Calculations on the dissociation of adsorbed SiClF into adsorbed SiCl and F on the Co/Si-terminated CoSi(100) surface with harmonic transition-state theory on rev-vdW-DF2 (remark: this method missed its lab check on barriers) yield a log10 of the forward rate constant in s⁻¹ (200 °C) of 5.9, a log10 of the forward rate constant in s⁻¹ (300 °C) of 7.2, a log10 of the forward rate constant in s⁻¹ (400 °C) of 8.0 and a log10 of the backward rate constant in s⁻¹ (300 °C, per site at unit coverages) of 8.8.